DFT results

Compound & Symmetry & Method & Remark & Formation energy per atom [eV per atom] & lab value \\
\hline
monoclinic HgN₆ & P2₁/c & PBEsol+D3 & doubtful: it includes the strain energy of another functional's geometry & 0.50 & HgN6 (Pca21): formation enthalpy 133 kcal/mol (single crystal, 298 K) \\